First-principles data

At the r2SCAN+rVV10//rev-vdW-DF2 level, the surface reaction CH3F* → CH3* + F* on the Si-terminated IrSi(011) surface (axes b < a < c) (remark: not checked against measurements) shows an energy of reaction with all species adsorbed separately of -2.93 eV.
At the r2SCAN+rVV10 level, the reaction MoO2Cl2 → MoO2Cl* + Cl* at a full inhibitor layer of N,N-dimethylaniline (bound by PhNMe2 → C8H10N* + ½ H2; 2.0 per nm²), less one molecule per cell, on clean Mo(110) surface (1.54 nm² of surface per supercell) (remark: not checked against measurements) shows a reaction energy from the separated reactants to the adsorbed products of -5.06 eV.
At the rev-vdW-DF2 level, the surface dissociation step H2(ad) → 2 H(ad) on ruthenium(0001) with a pre-existing iodine coverage of 5.9 atoms per nm² (slab area 1.02 × 10⁻¹⁴ cm² per cell) (remark: not checked against measurements) shows an energy of reaction with all species adsorbed separately of -0.23 eV.
According to RPBE//rev-vdW-DF2, the reaction SiI3* → SiI2* + I* on Si-terminated tetragonal MoSi2(112) (remark: not checked against measurements; a pose with a barely broken bond is lower) has an energy of reaction with all species adsorbed separately of -0.38 eV.
At the r2SCAN+rVV10//rev-vdW-DF2 level, AlCl2(a) → AlCl(a) + Cl(a) on the Al-terminated (110) face of Al3Ti (remark: this method puts whole depositions too far uphill) shows an energy of reaction with all species adsorbed separately of 0.35 eV.
According to r2SCAN+rVV10//rev-vdW-DF2, the surface reaction CH3NHCH_ads → CH3NHC_ads + H_ads on single-crystal Cu(111) (remark: not checked against measurements) has an energy of reaction with all species adsorbed separately of -0.07 eV.
At the optB88-vdW//r2SCAN+rVV10 level, the reaction [C4H10O3P]H* + HfI4 → [C4H10O3P]HfI3* + HI at a full inhibitor layer of butylphosphonic acid (bound by BuPO3H2 + OH* → PC4H10O3* + H2O; 3.3 per nm²) on a-HfO2 with an OH site density of 6.7 sites/nm² (1.19 nm² of surface per supercell) (remark: not checked against measurements; one patch of a glass that a learned potential made) shows a reaction energy from the separated reactants to the adsorbed products of -0.86 eV and an energy of the separated products relative to the separated reactants of -0.34 eV.
At the RPBE//rev-vdW-DF2 level, Ir(211): cyclo[CH2CH2CH2CH2CH2CH2]* → cyclo[CH2CH2CH2CH2CH2CH]* + H* (remark: not checked against measurements) shows an energy of reaction with all species adsorbed separately of -0.44 eV.
According to RPBE//rev-vdW-DF2, the reaction HCHO* → HCO* + H* on Al/Rh-terminated RhAl(110) (remark: not checked against measurements) has an energy of reaction with all species adsorbed separately of -0.32 eV.
According to optB88-vdW//r2SCAN+rVV10, the reaction MoO2Cl2 → MoO2Cl* + Cl* on bare cubic TaN(100), distorted (1.54 nm² cell) (remark: not checked against measurements; a structure isn't fully relaxed; its electronic state is in doubt; the ideal slab's distortion is peculiar to this cell; the product is barely a minimum) has a reaction energy from the separated reactants to the adsorbed products of -5.09 eV.
According to RPBE//r2SCAN+rVV10, the etch step (*N)SiF3 + F2(g) → *NF + SiF4(g) (F2 breaking the last Si-N back bond; once the site has reacted with 2 HF) on amorphous Si3N4 with 4.3 F and 4.3 NH per nm² (at the Si that starts bonded to F at 1.57, F at 1.58, F at 1.58 and N at 1.67 Å, whose 1.67 Å bond breaks, 1.16 nm² cell) (remark: not checked against measurements; its edge-sharing tetrahedra may be unusually reactive; one patch of a glass that a learned potential made; one site of one small amorphous model; the surface is metastable, as it has a lower form) has an energy of the separated products relative to the separated reactants of -3.06 eV.
At the HSE06-D3(BJ)//r2SCAN+rVV10 level, the reaction O-H* + Si(NCO)4 → O-Si(NCO)3* + HNCO on a-SiO2 with an OH site density of 4.1 sites/nm² (1.45 nm² of surface per supercell) (remark: not checked against measurements; one patch of a glass that a learned potential made; the slab has a lower form) shows a reaction energy from the separated reactants to the adsorbed products of -1.05 eV, an energy of the separated products relative to the separated reactants of -0.48 eV and a desorption energy of the gaseous by-product of 0.58 eV.
At the optB88-vdW//rev-vdW-DF2 level, the surface reaction WOF4_ads → WF4_ads + O_ads on single-crystal W(110) (remark: this method puts whole depositions too far uphill) shows an energy of reaction with all species adsorbed separately of -0.94 eV.
According to RPBE//rev-vdW-DF2, the decomposition of the NH adsorbate to H and N adatoms on silicon-terminated NbSi2(10-12) (remark: not checked against measurements; the surface itself rearranges) has an energy of reaction with all species adsorbed separately of 0.25 eV.
At the r2SCAN+rVV10//rev-vdW-DF2 level, the surface reaction CH2OH_ads → HCHO_ads + H_ads on single-crystal Pt(111) (remark: not checked against measurements) shows an energy of reaction with all species adsorbed separately of 0.19 eV.
At the rev-vdW-DF2 level, the reaction SiN(C(CH3)(NCH3))(CH3)* → Me-amd* + Si* on Ni/Si-terminated NiSi(111) (Me-amd: N,N'-dimethylacetamidinate) (remark: not checked against measurements) shows an energy of reaction with all species adsorbed separately of -0.30 eV.
At the rev-vdW-DF2 level, the reaction CH2C(C)CH2* → CH2CC* + CH2* on Al-terminated Al3Ta(110) (remark: not checked against measurements) shows an energy of reaction with all species adsorbed separately of 0.59 eV.
At the RPBE//rev-vdW-DF2 level, decomposition of surface-bound CNH to NH* and a carbon adatom on Si-terminated C54 TiSi2 (111) (remark: not checked against measurements; the surface itself rearranges) shows an energy of reaction with all species adsorbed separately of -1.04 eV.
According to optB88-vdW//rev-vdW-DF2, the reaction Al(CH3CH(CH2)CH3)2Br* → Al(CH3CH(CH2)CH3)Br* + CH3CH(CH2)CH3* on Al/Sc-terminated Al3Sc(111) (remark: this method puts whole depositions too far uphill) has an energy of reaction with all species adsorbed separately of 0.02 eV.
According to r2SCAN+rVV10//rev-vdW-DF2, MoOBr(ad) → MoO(ad) + Br(ad) on β-Mo2N(001) (Mo/N-terminated) (remark: this method puts whole depositions too far uphill) has an energy of reaction with all species adsorbed separately of 0.80 eV.
According to RPBE//rev-vdW-DF2, the reaction Rh(acac)(CO)2* → Rh(CH3C(O)CHC(CH2)O)(CO)2* + H* on Rh(211) (acac: acetylacetonate) (remark: this method puts whole depositions too far uphill) has an energy of reaction with all species adsorbed separately of 0.03 eV.